HSE06 ΔSCF on r²SCAN+rVV10 geometries run on H/Si(100)-(2×1) (1 ML, one H per dimer atom), O atom (in COS; bonded to C) of reacted COS (inserted into a surface Si-Si bond), at a coverage of 0.85/nm² (remark: its lab check passed, but had no case like this; other products may be lower; less sure, as electrons probably drifted into a level that the hole pulls down) finished: core-level O 1s binding energy (from the vacuum level of the adsorbate-free surface, calibrated to one measured line) = 535.73 eV
r²SCAN+rVV10 run on amorphous SiO2 with 4.1 OH/nm², reaction O-H* + SiMe3Cl → O-SiMe3* + HCl (SiMe3Cl = chlorotrimethylsilane), 1.45 nm² of surface per supercell (remark: not checked against measurements; one patch of a glass that a learned potential made; the slab has a lower form) finished: reaction energy (from the separated reactants to the adsorbed products) = -0.65 eV, reaction energy (from the separated reactants to the separated products) = -0.28 eV, desorption energy of the gaseous product = 0.37 eV
transition-state theory on ωB97M-V//r²SCAN+rVV10 run on amorphous HfO2 with 6.7 OH/nm², reaction O-H* + HfCp2Cl2 → O-Hf(C5H5)2Cl* + HCl (HfCp2Cl2 = dichlorobis(cyclopentadienyl)hafnium) at a full inhibitor layer of aniline (bound by aniline + OH* → C6H6N* + H2O; 4.2 per nm²), cell footprint 1.19 nm², gas pressure set to 10 Pa (remark: not checked against measurements; from a constrained structure, not a true saddle; one patch of a glass that a learned potential made; with estimated vibrations) finished: log10 of the rate constant of the reaction from the adsorbed state in s⁻¹ (250 °C) = -26.9
DD-RSH-CAM run on alpha-aluminium oxide, Y substitutional on Al (remark: the carriers may be the host's own; a charge may not be stable) finished: highest stable charge = 2 e
PBEsol on r²SCAN geometries run on V2AlC (P63/mmc), Si on Al's site (remark: not checked against measurements) finished: solution energy (against bulk Si and bulk Al) = -0.21 eV
transition-state theory on optB88-vdW//r²SCAN+rVV10 run on W(110) (clean surface), tetrakis(dimethylamido)hafnium adsorbed on a full inhibitor layer of 1,3-dimethylimidazol-2-ylidene (bound by IMe → C5H7N2* + ½ H2; 3.4 per nm²), less one molecule per cell,, cell footprint 1.48 nm², gas pressure set to 10 Pa (remark: not checked against measurements; with estimated vibrations) finished: log10 of the equilibrium fractional coverage by the intact molecule, ignoring reactions (250 °C) = -4.8
r²SCAN+rVV10 run on pristine C54-TiSi2(001), pyridine adsorbed, 1.57 nm² of surface per supercell (remark: not checked against measurements; the slab has a lower form) finished: molecular adsorption energy (negative if bound) = -1.53 eV
rev-vdW-DF2 run on reaction Sc(MeCp)* → Sc* + (MeCp)* on Al/Sc-terminated Al3Sc(111) (remark: this method missed its lab check; a much lower path may exist; DFT didn't follow the whole path) finished: activation barrier from the adsorbed reactant = 2.02 eV
harmonic transition-state theory on optB88-vdW//rev-vdW-DF2 run on reaction MoCp(CO)2(NO)* → MoCp(CO)2* + NO* on Mo(321) (remark: the same calculation in rev-vdW-DF2 missed its lab check on barriers; it probably has a faster way to split; only an estimate, as no saddle converged) finished: log10 of the forward rate constant in s⁻¹ (200 °C) = 7.9, log10 of the forward rate constant in s⁻¹ (300 °C) = 9.0, log10 of the forward rate constant in s⁻¹ (400 °C) = 9.8, log10 of the backward rate constant in s⁻¹ (300 °C, per site at unit coverages) = 7.2, log10 of the reaction probability per collision from the gas (300 °C) = 0.0
TASK run on an O vacancy with added H near the interface of amorphous HfO2 on amorphous In3GaZn2O8, 0.5 Å into the amorphous In3GaZn2O8 from interface 2 (remark: one site in one model; shallow levels aren't counted; the passivant doesn't stay bonded at the defect; includes a wider rearrangement of the stack) finished: stable charge with the Fermi level at the VBM of amorphous In3GaZn2O8 = 3 e, stable charge with the Fermi level at the CBM of amorphous In3GaZn2O8 = 1 e
r²SCAN+rVV10 run on AlN (wurtzite), Be content 16.7% and Zr content 16.7% of cation sites, zero stress, one Al32Be8Zr8N48 special quasirandom structure (SQS) finished: mean Born effective charge of Al (perpendicular to c) = 2.62 e, mean Born effective charge of Al (along c) = 2.78 e, mean Born effective charge of Be (perpendicular to c) = 1.85 e, mean Born effective charge of Be (along c) = 1.89 e, mean Born effective charge of Zr (perpendicular to c) = 3.87 e, mean Born effective charge of Zr (along c) = 4.43 e
RPBE run on near-interface Si dangling bond with three O back-bonds at SiO2/Si-strained Si0.75Ge0.25(001), 3.6 Å into the amorphous SiO2 from interface 2, total charge 0, reaction: Si• + H2 → Si-H + H (remark: one path at one site in one model; the same calculation in HSE06 missed its lab check) finished: energy of the initial state relative to the neutral dangling bond alone and H2 in the gas = 0.08 eV, energy of the transition state relative to the neutral dangling bond alone and H2 in the gas = 0.65 eV, reaction energy from separated reactants to separated products = 0.52 eV
r²SCAN-D4//ωB97X-D3(BJ) run on H-loss channel forming AlF2⁻ in DEA to gaseous AlHF2 (remark: not checked against measurements) finished: thermochemical threshold energy at 0 K = 1.68 eV
r2SCAN meta-GGA run on zirconium(III) nitride (Fm-3m, cubic), cleavage along the (100) plane, interlayer spacing 2.29 Å at the cut, mixed Zr/N termination on both faces (remark: not checked against measurements) finished: relaxed work of separation (both faces together, in the 1×1 cell) = 3.18 J/m², rigid work of separation (both faces together, unrelaxed) = 3.61 J/m², peak traction (in rigid separation) = 29.4 GPa, opening at the peak traction = 0.45 Å, rigid work of separation per broken bond = 1.19 eV
rev-vdW-DF2 run on Hf3P (P42/n) (remark: not checked against measurements) finished: harmonic free energy of formation at 200 °C (from solid Hf and black phosphorus) = -0.790 eV/atom, harmonic free energy of formation at 300 °C (from solid Hf and black phosphorus) = -0.786 eV/atom, harmonic free energy of formation at 400 °C (from solid Hf and black phosphorus) = -0.782 eV/atom
HSE06 hybrid DFT run on N_O in a-InGaZnO4 (cooling rate 270 K/ps), O site with Ga–O = 1.82 Å and In–O = 2.14, 2.32 Å before defect formation (remark: a learned potential made the glass; not checked against measurements, and a related check on crystals missed; one site in one model) finished: transition level above valence band (+1/-1) = 1.86 eV
DFT-LDA run on polar o-HfO2 with 6.25% of the cations replaced by Sr and 3.12% of the O sites left vacant as compensation, (111) thin film under 0% epitaxial strain, equal biaxial, one Hf30Sr2O62 SQS supercell, single-domain, Cartesian 1 along the longest lattice vector of the polar cell, 3 along +P with fluorite as the zero of polarization (remark: not checked against measurements) finished: piezoelectric constant e33 = -1.46 C/m², piezoelectric constant e31 = -1.01 C/m², piezoelectric constant e32 = -1.54 C/m², piezoelectric constant e15 = -0.16 C/m², piezoelectric constant e24 = 0.54 C/m²
transition-state theory on optB88-vdW//r²SCAN+rVV10 run on amorphous Si3N4 with 4.3 F and 4.3 NH per nm², reaction MoF6 → MoF5* + F* (opening one of the surface's Si-N bonds), 1.16 nm² cell, gas at 10 Pa (remark: r2SCAN+rVV10 missed its lab check on sticking probabilities; a higher saddle may lie on the way; its edge-sharing tetrahedra may be unusually reactive; no saddle was found; one patch of a glass that a learned potential made; the slab has a lower form) finished: log10 of the forward rate per site in s⁻¹, ignoring the reverse reaction (250 °C) = 4.2
RPBE ΔSCF on r²SCAN+rVV10 geometries run on clean NiSi(010) surface (indexed in Pnma with b as the shortest axis), surface Ni atom (bonded to 4 Si, and to I of the adsorbate; level with the adsorbate-free surface's top heavy atom; one of 4 alike) beside reacted SiI4 (split into I2Si (on Ni and Si) and 2 × I (on Ni and Si)), at a coverage of 0.89/nm² (remark: its lab check passed, but had no case like this; the thin slab distorts; the surface is metastable, as it has a lower form; other products may be lower) finished: core-level Ni 2p3/2 binding-energy shift (relative to the substrate's own line) = -0.85 eV
RPBE on rescaled PBEsol geometries run on cobalt monoaluminide (Pm-3m, cubic) (remark: not checked against measurements) finished: bulk ballistic conductance per area at 300 K (along [011]) = 0.419 ×10¹⁵ S/m²
r²SCAN+rVV10 run on single F atom adsorbed on a suspended 2H-MoS2 monolayer (remark: such values missed their lab check) finished: transition level above valence band (+1/0) = 0.59 eV, transition level below conduction band (+1/0) = 1.18 eV, transition level relative to the vacuum level (+1/0) = -5.57 eV, transition level above valence band (0/-1) = 1.17 eV, transition level below conduction band (0/-1) = 0.59 eV, transition level relative to the vacuum level (0/-1) = -4.99 eV
r²SCAN+rVV10 run on unpassivated TiN(100) surface, reaction MoCl5 → MoCl4* + Cl* (dissociative adsorption), slab model with a 1.16 nm² lateral cell (remark: this method missed its lab check on barriers; its electronic state is in doubt) finished: activation barrier (from the adsorbed state) = 0.94 eV, transition-state energy (relative to the separated reactants) = -5.63 eV, reverse barrier = 1.16 eV
vdW-DF2 run on Hf(OEt)4 adsorbed on Ru(0001), with a full layer of H in fcc hollows, coverage 0.63 per nm², reacted: HfC8H21O4 (with H from the surface, on Ru) (remark: not checked against measurements; counts from the monomer, though the vapour can be largely dimers; other products may be lower) finished: reactive adsorption energy from the gas (negative if exothermic) = -0.56 eV
PBEsol ΔSCF on r²SCAN+rVV10 geometries run on bare Rh(111), C atom (bonded to 2 H, O and C) of intact adsorbed EtOH, coverage 1.01 per nm² (remark: not checked against measurements) finished: core-level C 1s binding-energy shift (relative to C bonded to 2 H, O and C in gaseous EtOH, after adding the adsorbate-free surface's work function) = -1.04 eV